Calculated properties

| Formula | Space group | System | Theory | Remark | Substitution energy [eV] |
|---|---|---|---|---|---|
| orthorhombic MgCd4Zn2Te7 | Imm2, orthorhombic | Al at the Zn position (site 1 of 2), 1 of 4 replaced | DFT-r2SCAN | - | 1.21 |
| Ni6SiSb | P4/mmm | Cu substituting for Si, 1 in 4 | r2SCAN+SOC | - | 1.72 |
| WAl12 | Im-3 | Si substituting for Al, 1 in 24 | DFT-PBEsol | doubtful | 0.05 |
| orthorhombic Ca5Sn2Sb | Fmmm, orthorhombic | Pb at the Sn position, 1 of 8 replaced | DFT-PBEsol | - | 0.37 |
| rhombohedral Y4PdAg2Ga | R-3m, rhombohedral | Cd at the Ga position, 1 of 4 replaced | MACE-MPA-0 (machine-learned potential) | - | 0.57 |
| hexagonal Y6FeIn2 | P-62m, hexagonal | Ga at the In position, 1 of 6 replaced | MACE-MPA-0 (machine-learned potential) | - | -0.11 |
| tetragonal Sc4SiS3 | I4/mmm, tetragonal | Te at the S position (site 1 of 2), 1 of 12 replaced | PET-OMAD-S (machine-learned potential) | - | 2.16 |
| tetragonal Ca2PdZn4Si3 | P-4m2, tetragonal | Sr at the Ca position, 1 of 8 replaced | DFT-r2SCAN | - | 0.08 |
| orthorhombic Ba3PAs | Cmmm, orthorhombic | Sn at the As position (4-fold site), 1 of 6 replaced | DFT-r2SCAN | - | 1.69 |
| monoclinic Zn3Mo2O9 | P21/m, monoclinic | Pb at the Mo position (site 2 of 2), 1 of 4 replaced | MS1 | doubtful: it includes the strain energy of another functional's geometry | 8.86 |
| tetragonal HfZrIr6 | P4/mmm, tetragonal | vanadium at the Zr position, 1 of 4 replaced | DFT-HSE06 | doubtful: it includes the strain energy of another functional's geometry | 1.33 |
| TiAl3-type Pd3In | I4/mmm | W substituting for Pd (site 2 of 2), 1 in 24 | DFT-PBEsol | - | 1.94 |